* HfSiC2 (P63mc): PET-OMat-S (machine-learned potential) bulk modulus 157 GPa
* Co1 Cu1 Sn1 Ti1 (F-43m): GGA-PBEsol bulk modulus 167 GPa
* Ag3 Al5 (Fmm2): PET-OMAD-S (machine-learned potential) bulk modulus 97 GPa
* Ag2 Ru1 W1 (Ama2): GGA-PBEsol bulk modulus 155 GPa
* Fe3 Ni2 Pt1 (P3m1): EAM (force field) bulk modulus 150 GPa
* Zn3GaAlO6 (R3m): GGA-PBEsol bulk modulus 173 GPa
* CsScMnCl6 (P312): GGA-PBEsol bulk modulus 17 GPa
* Ca6 S1 Se4 (C2): GGA-PBEsol bulk modulus 46 GPa